W adatom on free-standing monolayer 2H-WSe₂
functional: rev-vdW-DF2
remark: the same atoms are lower as another defect; such values missed their lab check
transition level above valence band (+2/+1): -0.54 eV
transition level below conduction band (+2/+1): 2.14 eV
transition level relative to the vacuum level (+2/+1): -5.86 eV
transition level above valence band (+1/0): 0.28 eV
transition level below conduction band (+1/0): 1.32 eV
transition level relative to the vacuum level (+1/0): -5.04 eV